Crystal	Space group	System	measured	Functional	Remark	Result
AlCuSeTe	#24	Sb incorporated on the Se sublattice (SbSe), 1 out of 8	-	r²SCAN+rVV10+SOC	-	substitution energy 1.93 eV
Ga2Co3Fe3	#47	-	-	r²SCAN-L	-	density of states within about 0.4 eV of the Fermi level 0.629 states/eV per atom; spin polarisation near the Fermi level -32.26 %; largest spin moment on one atom 2.764 μB
Ga6N5As	#8	-	-	DFT (PBEsol)	-	density of states within about 0.4 eV of the Fermi level 0.047 states/eV per atom
Ge2BiSb3Te8	#8	Hg incorporated on the Sb sublattice (HgSb) (site 2 of 3), 1 out of 9	-	rVV10	-	substitution energy 0.44 eV
AlCaAsO(11-20) surface	#186	5.8 Å thick	-	r2SCAN meta-GGA	-	ionization energy 4.74 eV
WNb2TaS8	#44	neutral S monovacancy (VS) (site 3 of 4), 24-atom supercell, elemental reference states	-	r²SCAN+D3(BJ)	-	defect formation energy 2.63 eV
Cs2SbOF5(100) surface	#107	12.6 Å thick	-	DFT (PBEsol)	-	ionization energy 6.11 eV
GaAlZr6P	#174	-	-	r2SCAN meta-GGA	-	density of states within about 0.4 eV of the Fermi level 0.870 states/eV per atom; shear modulus (Hill average) 68.29 GPa; Young's modulus (Hill average) 172.6 GPa; energy of mixing from Zr6Al2P and Zr6Ga2P in the P-62m structure 0.226 meV/atom; Poisson's ratio (Hill average) 0.264; longitudinal speed of sound in a polycrystal 5.881 km/s
Hf2MoFe3	R-3m	W substituting for Mo, 1 in 4	-	DFT (PBEsol)	not the ground state	density of states within about 0.4 eV of the Fermi level 1.053 states/eV per atom; spin polarisation near the Fermi level -16.90 %; net spin moment of the cell 6.162 μB; largest spin moment on one atom 0.683 μB
L12 FeNi3	-	-	ordered moment = 3 μB (for Fe, ordered alloy, approximate value, neutron scattering)	vdW-DF-cx	-	density of states within about 0.4 eV of the Fermi level 0.853 states/eV per atom; spin polarisation near the Fermi level -58.89 %; largest spin moment on one atom 2.749 μB
AmI2	P21/c	(001) surface, 15.2 Å film	-	r2SCAN meta-GGA	-	calculated band gap 0.91 eV
Al5Ru8Ti3	#107	neutral Ru monovacancy (VRu) (site 4 of 4), 32-atom supercell, elemental reference states	-	DFT (PBEsol)	-	defect formation energy 1.96 eV
NbMo4Pt2Cu	P-4m2	neutral Mo-on-Nb antisite, 32-atom cell	-	HSE06 hybrid DFT	-	density of states within about 0.4 eV of the Fermi level 0.547 states/eV per atom
TaGa2Al	I4/mmm	-	-	HSE06 hybrid DFT	-	density of states within about 0.2 eV of the Fermi level 0.117 states/eV per atom
alpha-molybdenum diboride	#191	Ga incorporated on the Mo sublattice (GaMo), 1 out of 8	-	r2SCAN meta-GGA	-	lattice constant a 3.011 Å; lattice constant c 3.352 Å; mean distance from the doped site to its 12 nearest neighbours 2.412 Å; change in volume per atom 0.422 %
AlNiRh2(110) surface	#225	4.2 Å thick	-	HSE06 hybrid DFT	-	density of states within about 0.2 eV of the Fermi level 0.426 states/eV per atom; spin polarisation near the Fermi level -63.27 %; largest spin moment on one atom 1.401 μB
titanium monosulfide	#187	I incorporated on the S sublattice (IS), 1 out of 27	-	r2SCAN meta-GGA	-	lattice constant a 3.286 Å; lattice constant c 3.226 Å; mean distance from the doped site to its 6 nearest neighbours 2.638 Å; change in volume per atom 1.711 %
ZnLa2Si	#11	-	-	r2SCAN meta-GGA	-	volume 26.8 Å³/atom
IrHfGe(100) surface	#62	6.5 Å thick	-	r²SCAN+D3(BJ)+SOC	-	density of states within about 0.2 eV of the Fermi level 0.525 states/eV per atom
Cd4MgS5	#82	-	-	PET-OMat-S (machine-learned potential)	-	shear modulus (Hill average) 18.30 GPa; Young's modulus (Hill average) 49.30 GPa; elastic constant C11 73.51 GPa; elastic constant C12 41.00 GPa; elastic constant C13 46.59 GPa; elastic constant C33 67.89 GPa
NbVAl6	P4/mmm	neutral Al vacancy (next to 8 Al and 4 V), 32-atom cell, from the pure elements	-	DFT (PBEsol)	-	defect formation energy 2.20 eV
AlCo3Hf2(10-10) surface	#194	13.0 Å thick	-	AM05	-	work function 3.39 eV
Mo3TaSe8	#6	-	-	r2SCAN meta-GGA	-	density of states within about 0.4 eV of the Fermi level 0.308 states/eV per atom
SnGa2Au2(0001) surface	#194	12.8 Å thick	-	HISS	doubtful: it includes the strain energy of another functional's geometry	surface energy 0.88 J/m2